DFT results

## C10H4F3NO2S in No. 14
rVV10 results
remark: without LO-TO splitting
highest zone-center phonon frequency: 3186 cm⁻¹